Crystal; Symmetry; System; Method; Remark; Result
HfRuFeGa; F-43m; -; PBEsol; -; lowest optical phonon at the zone centre (negative if imaginary) 180.6 cm⁻¹
Pd6InBi2(10-10) slab; P-62m; 6.5 Å thick film; HSE06; -; density of states within about 0.2 eV of the Fermi level 0.355 states/eV per atom
Cd4AlZn7S12; P3m1; distant dopant pair; r2SCAN+D3(BJ); doubtful: this method may have relaxed the cell to another structure than the given one; interaction energy of the pair (negative for attraction) -0.460 eV
ordered Cd0.4Zn0.6S(010) slab; Cm; 7.8 Å thick film; r2SCAN; -; ionization energy 6.3 eV
Cs2GeCl4Br2; I4/mmm; -; PBEsol; -; bulk modulus 12 GPa
W5Ag3(010) slab; Immm; 11.3 Å thick film; r2SCAN; -; calculated band gap 0.0 eV
K4Ag3AuC8; Fmmm; -; HSE06; -; energy of formation 0.3 eV/atom
Sc2SnAs; R-3m; Lu_{Sc}, 1 of 14 replaced; optB88-vdW; -; density of states within about 0.4 eV of the Fermi level 0.391 states/eV per atom